Relaxed structures from a DFT study of an In vacancy near the interface of pseudomorphic In0.5Ga0.5As on InP(001)

They can include metastable forms and reference structures, such as a clean host or a free molecule. Learned potentials proposed many of the starting structures, and made any amorphous part.

A periodic cell (As56Ga24In71P40, charge -1), relaxed in HSE06:
191
Lattice="11.8138 0 0 0 11.8138 0 0 0 35.5036" pbc="T T T"
As 4.376 1.565 0.756
As 10.283 1.563 0.758
As 1.53 4.342 0.756
As 7.437 4.343 0.757
As 4.376 7.471 0.757
As 10.282 7.471 0.756
As 7.437 10.249 0.756
As 1.529 10.251 0.758
In -0.001 0 2.215
In 5.906 0 2.208
Ga 2.953 2.953 2.24
Ga 8.86 2.953 2.24
In 0 5.907 2.208
In 5.906 5.907 2.21
Ga 2.953 8.861 2.24
Ga 8.86 8.861 2.24
As 1.596 1.465 3.696
As 7.504 1.46 3.691
As 4.309 4.445 3.693
As 10.217 4.445 3.691
As 1.596 7.369 3.691
As 7.504 7.369 3.693
As 10.216 10.349 3.696
As 4.308 10.354 3.691
Ga 2.953 0 5.184
Ga 8.86 0 5.184
In 5.906 2.95 5.157
In 0 2.96 5.164
Ga 2.95 5.907 5.181
Ga 8.862 5.907 5.181
In 5.907 8.864 5.157
In 11.812 8.853 5.164
As 4.321 1.479 6.639
As 10.232 1.477 6.636
As 1.581 4.442 6.646
As 7.492 4.429 6.634
As 4.321 7.384 6.634
As 10.232 7.372 6.646
As 1.581 10.337 6.636
As 7.492 10.335 6.638
In 0 0 8.135
In 5.907 0 8.131
Ga 2.945 2.954 8.112
Ga 8.864 2.955 8.111
In 5.906 5.907 8.12
Ga 2.949 8.858 8.111
Ga 8.868 8.86 8.112
In -0.001 5.907 8.163
As 1.594 1.485 9.582
As 7.503 1.49 9.579
As 4.311 4.432 9.574
As 10.231 4.394 9.61
As 1.581 7.42 9.61
As 7.503 7.382 9.574
As 4.309 10.324 9.578
As 10.218 10.328 9.582
Ga 8.885 0.019 11.077
In 11.783 2.863 11.139
In 5.906 2.954 11.059
Ga 2.93 5.898 11.06
Ga 8.883 5.916 11.06
In 5.907 8.86 11.058
In 0.031 8.951 11.138
Ga 2.928 11.794 11.076
As 4.318 1.475 12.498
As 1.585 4.407 12.516
As 7.513 4.426 12.506
As 4.301 7.388 12.506
As 10.228 7.407 12.515
As 7.494 10.339 12.498
As 10.314 1.291 12.639
As 1.498 10.523 12.638
In 5.906 0 13.977
Ga 2.879 2.856 14.02
Ga 8.899 2.884 13.965
In 0 5.907 13.974
In 5.907 5.907 14.011
Ga 2.914 8.931 13.963
Ga 8.934 8.959 14.019
As 1.397 1.22 15.126
As 10.415 10.596 15.124
As 7.497 1.488 15.443
As 4.284 4.395 15.406
As 10.238 4.378 15.42
As 1.575 7.437 15.419
As 7.529 7.42 15.406
As 4.315 10.327 15.442
Ga 2.873 0.095 16.764
In 0.076 2.81 16.781
In 11.738 9.005 16.78
Ga 8.94 11.72 16.764
In 5.896 2.963 16.916
Ga 2.933 5.906 16.852
Ga 8.879 5.909 16.852
In 5.917 8.853 16.915
As 4.347 1.383 18.316
As 10.277 1.371 18.291
As 1.509 4.471 18.278
As 7.452 4.528 18.332
As 4.361 7.288 18.332
As 10.304 7.345 18.277
As 1.536 10.444 18.291
As 7.466 10.432 18.316
In 0 0.001 19.901
In 5.907 0 19.899
In 8.881 2.941 19.864
In 2.948 2.96 19.873
In -0.001 5.908 19.872
In 5.907 5.908 19.934
In 2.932 8.874 19.863
In 8.865 8.855 19.872
P 1.466 1.498 21.378
P 7.38 1.495 21.37
P 4.433 4.409 21.386
P 10.347 4.422 21.364
P 1.466 7.394 21.364
P 7.38 7.406 21.386
P 4.433 10.32 21.37
P 10.347 10.317 21.378
In 2.952 0.003 22.828
In 2.949 5.91 22.833
In 8.864 5.904 22.833
In 8.86 11.812 22.828
In 5.911 2.949 22.867
In -0.001 2.961 22.861
In 0 8.854 22.861
In 5.902 8.866 22.867
P 4.426 1.469 24.333
P 10.331 1.474 24.328
P 1.48 4.439 24.334
P 7.389 4.436 24.333
P 4.423 7.379 24.333
P 10.333 7.376 24.334
P 1.482 10.341 24.328
P 7.387 10.345 24.333
In 0 0 25.798
In 5.906 0 25.807
In 2.953 2.954 25.804
In 8.861 2.952 25.805
In 0 5.907 25.808
In 5.906 5.907 25.804
In 2.952 8.862 25.805
In 8.859 8.861 25.804
P 1.474 1.476 27.284
P 7.382 1.477 27.288
P 4.431 4.431 27.286
P 10.337 4.43 27.288
P 1.475 7.385 27.288
P 7.382 7.384 27.286
P 4.431 10.338 27.288
P 10.338 10.339 27.284
In 2.952 0.001 28.762
In 8.861 0 28.762
In 0 2.952 28.76
In 5.906 2.954 28.761
In 2.953 5.907 28.762
In 8.859 5.907 28.762
In 5.907 8.86 28.761
In 11.813 8.862 28.76
P 4.424 1.484 30.24
P 10.332 1.484 30.24
P 1.481 4.423 30.24
P 7.388 4.423 30.241
P 4.425 7.391 30.241
P 10.332 7.391 30.24
P 1.481 10.331 30.24
P 7.388 10.33 30.24
In 0 0 31.7
In 5.906 0 31.7
In 2.953 2.954 31.736
In 8.86 2.953 31.736
In -0.001 5.907 31.7
In 5.906 5.907 31.7
In 2.953 8.861 31.736
In 8.86 8.861 31.736
P 1.47 1.456 33.196
P 7.377 1.456 33.196
P 4.435 4.451 33.196
P 10.342 4.451 33.197
P 1.47 7.363 33.197
P 7.377 7.363 33.196
P 4.435 10.358 33.196
P 10.342 10.358 33.197
In 2.953 0 34.703
In 8.86 0 34.703
In -0.001 2.953 34.656
In 5.906 2.954 34.655
In 2.953 5.907 34.702
In 8.86 5.907 34.702
In 0 8.861 34.656
In 5.906 8.86 34.655

A periodic cell (As56Ga24In71P40, charge -2, net moment 1 μB), relaxed in HSE06:
191
Lattice="11.8138 0 0 0 11.8138 0 0 0 35.5036" pbc="T T T"
As 4.371 1.572 0.756
As 10.278 1.571 0.756
As 1.525 4.351 0.754
As 7.431 4.352 0.756
As 4.371 7.478 0.755
As 10.278 7.479 0.756
As 1.525 10.26 0.757
As 7.432 10.258 0.754
In 5.903 0.009 2.214
In 11.809 0.011 2.218
Ga 2.947 2.963 2.243
Ga 8.855 2.964 2.243
In 5.902 5.916 2.216
In 11.809 5.916 2.214
Ga 2.948 8.87 2.242
Ga 8.855 8.872 2.242
As 1.588 1.48 3.695
As 7.498 1.475 3.692
As 4.3 4.456 3.693
As 10.209 4.458 3.692
As 1.59 7.382 3.691
As 7.496 7.385 3.692
As 4.303 10.364 3.691
As 10.209 10.362 3.694
Ga 2.945 0.013 5.186
Ga 8.857 0.018 5.189
In 5.897 2.964 5.166
In 11.805 2.972 5.174
Ga 2.943 5.921 5.188
Ga 8.855 5.925 5.186
In 5.9 8.877 5.169
In 11.806 8.87 5.17
As 4.308 1.491 6.639
As 10.227 1.488 6.642
As 7.483 4.449 6.628
As 1.57 4.46 6.647
As 4.311 7.399 6.639
As 10.223 7.394 6.645
As 1.576 10.353 6.636
As 7.484 10.357 6.638
In 0.001 0.011 8.148
In 5.899 0.021 8.138
Ga 2.93 2.966 8.12
Ga 8.852 2.977 8.112
In 5.901 5.923 8.129
Ga 2.939 8.876 8.122
Ga 8.863 8.889 8.121
In 11.804 5.93 8.167
As 1.567 1.519 9.597
As 7.496 1.508 9.569
As 4.296 4.446 9.571
As 10.223 4.418 9.594
As 1.569 7.443 9.619
As 7.492 7.412 9.572
As 4.303 10.341 9.587
As 10.198 10.37 9.594
Ga 8.864 5.927 11.043
Ga 2.949 0.042 11.062
Ga 8.905 0.11 11.111
In 5.905 2.977 11.05
Ga 2.918 5.905 11.063
In 5.912 8.885 11.079
In 11.783 8.942 11.133
In 11.707 2.874 11.161
As 4.339 1.485 12.509
As 1.577 4.402 12.502
As 7.506 4.446 12.497
As 4.309 7.38 12.505
As 10.216 7.386 12.529
As 7.524 10.355 12.497
As 1.594 10.426 12.582
As 10.388 1.245 12.697
Ga 8.929 2.867 13.853
Ga 2.88 2.861 14.012
In 0.01 5.893 13.986
In 5.911 5.898 14.001
Ga 2.956 8.876 13.991
Ga 8.936 8.948 14.032
In 5.928 11.804 13.983
As 1.433 1.205 15.132
As 10.438 10.53 15.168
As 7.53 1.498 15.413
As 4.297 4.377 15.408
As 10.229 4.352 15.398
As 1.582 7.415 15.447
As 7.532 7.404 15.413
As 4.34 10.308 15.45
In 0.074 2.788 16.74
Ga 8.953 11.724 16.73
Ga 2.889 0.059 16.753
Ga 2.946 5.881 16.842
Ga 8.888 5.877 16.828
In 11.72 8.96 16.802
In 5.914 2.931 16.892
In 5.934 8.835 16.919
As 4.359 1.359 18.308
As 10.286 1.356 18.285
As 1.515 4.441 18.266
As 7.457 4.506 18.327
As 4.368 7.267 18.335
As 10.3 7.295 18.297
As 1.545 10.416 18.292
As 7.487 10.428 18.307
In 8.888 2.922 19.843
In 2.959 2.937 19.851
In 0.012 5.871 19.863
In 5.917 5.888 19.918
In 8.872 8.84 19.856
In 2.942 8.858 19.852
In 0.011 11.797 19.881
In 5.918 11.795 19.887
P 1.475 1.481 21.373
P 7.388 1.48 21.367
P 4.439 4.391 21.379
P 10.353 4.395 21.366
P 1.472 7.374 21.359
P 7.387 7.391 21.382
P 4.443 10.303 21.37
P 10.355 10.303 21.372
In 2.957 5.894 22.819
In 8.872 5.889 22.818
In 0.007 8.838 22.846
In 2.96 11.801 22.815
In 8.869 11.797 22.815
In 0.008 2.94 22.852
In 5.917 2.934 22.854
In 5.911 8.85 22.858
P 4.43 1.457 24.33
P 10.336 1.459 24.327
P 1.486 4.426 24.331
P 7.394 4.424 24.328
P 4.428 7.365 24.329
P 10.338 7.363 24.329
P 1.487 10.327 24.323
P 7.394 10.334 24.33
In 2.959 2.943 25.795
In 8.866 2.942 25.795
In 0.005 5.896 25.798
In 5.912 5.896 25.794
In 8.866 8.85 25.795
In 2.957 8.851 25.796
In 0.006 11.801 25.791
In 5.912 11.804 25.798
P 1.478 1.467 27.281
P 7.385 1.47 27.284
P 4.434 4.423 27.283
P 10.34 4.422 27.284
P 1.478 7.377 27.285
P 7.385 7.376 27.282
P 4.434 10.33 27.284
P 10.341 10.33 27.282
In 0.003 2.946 28.754
In 5.91 2.948 28.756
In 2.957 5.901 28.756
In 8.863 5.901 28.756
In 0.003 8.855 28.755
In 5.91 8.854 28.755
In 2.956 11.808 28.755
In 8.864 11.808 28.756
P 4.425 1.481 30.237
P 10.333 1.481 30.238
P 1.482 4.42 30.237
P 7.389 4.421 30.238
P 4.426 7.388 30.238
P 10.332 7.388 30.238
P 1.482 10.328 30.238
P 7.389 10.327 30.237
In 0.001 -0.001 31.698
In 5.907 -0.001 31.697
In 2.954 2.953 31.733
In 8.861 2.953 31.733
In 0 5.906 31.697
In 5.908 5.906 31.698
In 2.954 8.86 31.733
In 8.861 8.86 31.733
P 1.469 1.458 33.194
P 7.376 1.458 33.194
P 4.434 4.453 33.194
P 10.341 4.453 33.194
P 1.469 7.365 33.194
P 7.376 7.365 33.194
P 4.434 10.36 33.194
P 10.341 10.36 33.194
In 2.952 0.004 34.703
In 8.859 0.005 34.702
In 5.905 2.957 34.656
In 11.811 2.956 34.656
In 2.952 5.911 34.702
In 8.859 5.911 34.703
In 5.905 8.864 34.656
In 11.812 8.865 34.657

A periodic cell (As56Ga24In71P40, charge -3), relaxed in HSE06:
191
Lattice="11.8138 0 0 0 11.8138 0 0 0 35.5036" pbc="T T T"
As 4.376 1.562 0.757
As 10.282 1.563 0.76
As 1.529 4.344 0.757
As 7.436 4.345 0.758
As 4.377 7.469 0.758
As 10.283 7.47 0.758
As 1.53 10.251 0.759
As 7.437 10.252 0.757
In -0.001 0 2.227
In 5.906 0 2.225
Ga 2.951 2.951 2.249
In -0.001 5.907 2.224
In 5.906 5.907 2.226
Ga 8.862 8.863 2.249
Ga 8.859 2.955 2.251
Ga 2.954 8.859 2.251
As 1.595 1.466 3.698
As 7.503 1.465 3.696
As 4.307 4.44 3.693
As 10.215 4.444 3.696
As 1.597 7.37 3.696
As 7.505 7.374 3.693
As 4.309 10.349 3.696
As 10.217 10.349 3.698
Ga 8.863 0.005 5.199
In 5.901 2.949 5.182
In 11.811 2.955 5.186
Ga 2.95 5.9 5.197
Ga 8.862 5.914 5.197
In 0.002 8.859 5.186
In 5.912 8.864 5.182
Ga 2.949 11.809 5.199
As 4.314 1.47 6.644
As 10.23 1.473 6.648
As 7.49 4.437 6.633
As 4.322 7.377 6.633
As 1.582 10.341 6.648
As 7.498 10.345 6.644
As 1.58 4.435 6.651
As 10.232 7.379 6.651
Ga 2.927 2.93 8.142
Ga 8.856 2.964 8.128
In 5.906 5.907 8.145
Ga 2.956 8.85 8.129
Ga 8.885 8.884 8.142
In -0.001 0 8.174
In 5.906 0 8.153
In -0.001 5.907 8.175
As 1.585 1.476 9.624
As 7.502 1.492 9.58
As 4.305 4.415 9.572
As 10.233 4.398 9.605
As 1.579 7.416 9.605
As 7.507 7.399 9.572
As 4.31 10.323 9.58
As 10.227 10.338 9.624
Ga 8.922 0.098 11.125
In 5.897 2.947 11.075
Ga 2.932 5.891 11.054
Ga 8.88 5.924 11.054
In 5.915 8.867 11.075
Ga 2.89 11.717 11.125
In 11.721 2.845 11.175
In 0.091 8.969 11.174
As 4.301 1.455 12.5
As 1.572 4.407 12.504
As 7.499 4.45 12.496
As 4.313 7.365 12.496
As 10.24 7.408 12.504
As 7.511 10.359 12.5
As 10.375 1.254 12.732
As 1.436 10.561 12.732
Ga 8.917 2.885 13.846
Ga 2.895 8.93 13.846
In 5.906 0 13.988
Ga 2.865 2.858 14.014
In 0 5.907 13.987
In 5.906 5.907 13.994
Ga 8.947 8.957 14.013
As 1.387 1.258 15.173
As 10.427 10.557 15.172
As 7.518 1.512 15.413
As 4.288 4.388 15.405
As 10.215 4.371 15.407
As 1.598 7.443 15.407
As 7.525 7.427 15.405
As 4.295 10.302 15.413
Ga 2.873 0.073 16.727
Ga 8.94 11.742 16.727
In 0.083 2.848 16.771
Ga 2.937 5.913 16.818
Ga 8.876 5.902 16.817
In 11.731 8.967 16.77
In 5.902 2.945 16.886
In 5.911 8.87 16.886
As 4.345 1.369 18.304
As 10.277 1.384 18.286
As 1.518 4.496 18.29
As 7.448 4.524 18.325
As 4.366 7.291 18.325
As 10.295 7.319 18.29
As 1.536 10.431 18.286
As 7.468 10.445 18.304
In 8.877 2.939 19.838
In 2.952 2.956 19.841
In 2.936 8.876 19.838
In 8.861 8.859 19.841
In 0 0.001 19.867
In 5.907 0.001 19.88
In 0 5.908 19.869
In 5.907 5.907 19.906
P 1.468 1.496 21.37
P 7.379 1.497 21.372
P 4.433 4.407 21.38
P 10.345 4.414 21.368
P 1.468 7.401 21.368
P 7.381 7.407 21.38
P 4.435 10.318 21.371
P 10.346 10.319 21.37
In 2.952 0.003 22.809
In 0.002 2.955 22.845
In 2.95 5.91 22.813
In 8.864 5.905 22.813
In 11.812 8.86 22.845
In 8.862 11.812 22.809
In 5.909 2.951 22.851
In 5.905 8.864 22.851
P 4.424 1.469 24.332
P 10.332 1.471 24.328
P 1.481 4.438 24.332
P 7.39 4.437 24.331
P 4.424 7.378 24.331
P 10.333 7.377 24.332
P 1.482 10.344 24.328
P 7.389 10.346 24.332
In 0 0.001 25.791
In 5.907 0.001 25.795
In 2.953 2.954 25.793
In 8.861 2.953 25.793
In 0 5.907 25.795
In 5.907 5.907 25.794
In 2.952 8.862 25.793
In 8.86 8.861 25.793
P 1.475 1.477 27.285
P 7.382 1.477 27.286
P 4.431 4.431 27.286
P 10.338 4.43 27.286
P 1.476 7.385 27.286
P 7.382 7.384 27.286
P 4.431 10.338 27.286
P 10.338 10.338 27.285
In 2.953 0.001 28.757
In 8.86 0 28.757
In 0 2.953 28.756
In 5.907 2.954 28.756
In 2.953 5.907 28.757
In 8.86 5.907 28.757
In -0.001 8.861 28.756
In 5.907 8.861 28.756
P 4.425 1.484 30.24
P 10.332 1.484 30.24
P 1.481 4.424 30.24
P 7.388 4.424 30.24
P 4.425 7.391 30.24
P 10.332 7.391 30.24
P 1.481 10.331 30.24
P 7.388 10.33 30.24
In 0 0 31.701
In 5.907 0 31.701
In 2.953 2.954 31.737
In 8.86 2.954 31.736
In 0 5.907 31.701
In 5.907 5.907 31.701
In 2.953 8.861 31.736
In 8.86 8.861 31.737
P 1.47 1.456 33.196
P 7.377 1.457 33.196
P 4.435 4.451 33.196
P 10.342 4.451 33.196
P 1.471 7.364 33.196
P 7.378 7.364 33.196
P 4.436 10.358 33.196
P 10.342 10.358 33.196
In 2.953 -0.001 34.709
In 8.86 0.001 34.709
In 5.906 2.954 34.663
In 11.812 2.953 34.663
In 2.953 5.907 34.709
In 8.86 5.908 34.709
In 0 8.861 34.663
In 5.907 8.86 34.663

A periodic cell (As56Ga24In71P40, net moment 3 μB), relaxed in HSE06:
191
Lattice="11.8138 0 0 0 11.8138 0 0 0 35.5036" pbc="T T T"
As 4.377 1.566 0.758
As 10.286 1.564 0.76
As 1.533 4.343 0.757
As 7.439 4.344 0.76
As 4.378 7.472 0.759
As 10.284 7.473 0.757
As 7.439 10.249 0.757
As 1.531 10.253 0.762
In 0.002 0.004 2.214
In 5.909 0.002 2.203
Ga 2.956 2.956 2.238
Ga 8.863 2.955 2.237
In 0.003 5.909 2.203
In 5.909 5.91 2.209
Ga 2.956 8.863 2.237
Ga 8.862 8.863 2.237
As 1.601 1.47 3.7
As 7.506 1.462 3.689
As 4.31 4.449 3.695
As 10.22 4.45 3.689
As 1.599 7.37 3.689
As 7.506 7.372 3.696
As 4.313 10.357 3.691
As 10.217 10.352 3.696
In 5.91 2.952 5.149
Ga 2.958 0.002 5.177
Ga 8.861 0.003 5.177
In 0.005 2.97 5.158
Ga 2.953 5.913 5.177
Ga 8.867 5.91 5.175
In 0.003 8.859 5.152
In 5.91 8.869 5.154
As 4.327 1.482 6.638
As 10.236 1.481 6.627
As 7.496 4.43 6.629
As 4.32 7.394 6.634
As 10.237 7.38 6.642
As 1.585 10.34 6.631
As 7.493 10.342 6.644
As 1.583 4.452 6.651
In 0.006 0.009 8.114
In 5.905 0.003 8.132
Ga 2.951 2.958 8.099
Ga 8.871 2.955 8.092
In 5.909 5.911 8.1
Ga 2.949 8.868 8.102
Ga 8.872 8.863 8.1
In 0.006 5.929 8.156
As 1.601 1.481 9.575
As 7.519 1.49 9.578
As 4.315 4.437 9.563
As 10.233 4.401 9.589
As 1.581 7.446 9.62
As 7.503 7.388 9.561
As 4.295 10.336 9.586
As 10.236 10.334 9.575
In 5.915 2.966 11.031
Ga 2.946 5.915 11.029
Ga 8.875 5.911 11.022
In 5.899 8.854 11.03
Ga 8.89 11.809 11.048
In 0 2.902 11.088
In 0.038 8.979 11.147
Ga 2.92 11.804 11.081
As 4.342 1.469 12.48
As 1.59 4.435 12.494
As 7.507 4.442 12.491
As 4.304 7.388 12.496
As 10.247 7.382 12.483
As 7.482 10.347 12.48
As 10.273 1.388 12.581
As 1.5 10.551 12.695
Ga 2.92 2.892 13.927
Ga 8.88 2.934 13.945
Ga 2.925 8.92 13.925
Ga 8.852 8.854 13.899
In 0.004 5.905 13.98
In 5.888 5.897 13.985
In 5.907 11.812 13.982
As 1.5 1.306 15.21
As 7.486 1.52 15.422
As 4.281 4.375 15.407
As 10.228 4.391 15.417
As 1.61 7.415 15.405
As 7.51 7.399 15.415
As 4.336 10.289 15.426
As 10.192 10.323 15.392
Ga 8.857 0.033 16.839
In 0.023 2.837 16.797
Ga 2.942 5.889 16.84
Ga 8.872 5.898 16.849
Ga 2.922 11.805 16.777
In 5.888 2.96 16.922
In 5.916 8.837 16.924
In 0.027 8.892 16.876
As 4.336 1.367 18.305
As 10.284 1.379 18.33
As 1.52 4.458 18.275
As 7.446 4.524 18.337
As 4.361 7.267 18.336
As 10.283 7.31 18.308
As 1.553 10.437 18.329
As 7.46 10.422 18.325
In 2.945 2.942 19.878
In 8.866 2.949 19.886
In 0.002 5.879 19.887
In 5.905 5.898 19.945
In 2.951 8.85 19.886
In 8.868 8.855 19.893
In 0.002 11.802 19.933
In 5.894 11.807 19.913
P 1.468 1.49 21.387
P 7.372 1.488 21.372
P 4.43 4.394 21.383
P 10.346 4.41 21.377
P 1.465 7.377 21.365
P 7.38 7.401 21.388
P 4.437 10.308 21.381
P 10.347 10.309 21.392
In 2.95 5.897 22.841
In 8.863 5.901 22.845
In 2.953 11.807 22.844
In 8.856 11.808 22.841
In 5.906 2.941 22.878
In -0.001 2.951 22.878
In 0.004 8.839 22.873
In 5.907 8.857 22.883
P 4.425 1.461 24.338
P 10.329 1.466 24.333
P 1.481 4.431 24.339
P 7.388 4.429 24.333
P 4.423 7.369 24.333
P 10.333 7.368 24.339
P 1.482 10.33 24.331
P 7.388 10.34 24.339
In 2.954 2.947 25.814
In 8.859 2.948 25.814
In 0.001 5.9 25.818
In 5.907 5.9 25.812
In 2.955 8.853 25.814
In 8.862 8.855 25.814
In 0 11.806 25.807
In 5.907 11.808 25.818
P 1.474 1.469 27.286
P 7.382 1.472 27.291
P 4.432 4.425 27.289
P 10.337 4.425 27.291
P 1.476 7.379 27.291
P 7.382 7.378 27.288
P 4.431 10.331 27.29
P 10.339 10.333 27.288
In 0.001 2.948 28.766
In 5.907 2.95 28.768
In 2.955 5.902 28.768
In 8.861 5.903 28.768
In 0.001 8.857 28.767
In 5.908 8.855 28.767
In 2.953 11.809 28.767
In 8.862 11.81 28.768
P 4.425 1.48 30.242
P 10.333 1.48 30.243
P 1.482 4.419 30.242
P 7.389 4.42 30.243
P 4.426 7.387 30.243
P 10.333 7.388 30.242
P 1.482 10.327 30.243
P 7.389 10.327 30.242
In 2.955 2.951 31.739
In 8.862 2.951 31.739
In 0.002 5.905 31.703
In 5.908 5.905 31.703
In 2.955 8.858 31.739
In 8.862 8.858 31.739
In 0.002 11.812 31.703
In 5.908 11.812 31.703
P 1.472 1.454 33.198
P 7.379 1.455 33.199
P 4.437 4.45 33.198
P 10.344 4.45 33.199
P 1.472 7.362 33.199
P 7.379 7.361 33.198
P 4.437 10.357 33.199
P 10.344 10.357 33.198
In 2.955 0 34.703
In 8.863 0 34.702
In 0.002 2.952 34.655
In 5.909 2.954 34.655
In 2.956 5.907 34.702
In 8.862 5.907 34.702
In 0.002 8.862 34.657
In 5.909 8.86 34.654
